oxygen atom at a regular site near the amorphous HfO₂/amorphous InGa₃Zn₂O₈ interface, 0.7 Å into the amorphous InGa3Zn2O8 from interface 2, total charge +1, reaction: O-H → H on another O, sought towards the channel's middle | HISS (remark: one path at one site in one model; an end point may not be fully relaxed; may include a change elsewhere in the stack; the products have a lower arrangement; not checked against measurements) | reverse reaction barrier: 0.29 eV | ΔE = E_final − E_initial: -0.14 eV
threefold-coordinated Ge atom bonded to three Si atoms near the interface of strain-relaxed Si₀.₇₅Ge₀.₂₅(001) with SiO₂, 0.5 Å into the Si0.75Ge0.25 from interface 2, total charge 0, reaction: Ge• + H2 → Ge-H + H | r²SCAN (remark: one path at one site in one model; the released atom ends up bonded, not free; the same calculation in HSE06 missed its lab check) | reverse reaction barrier: 0.88 eV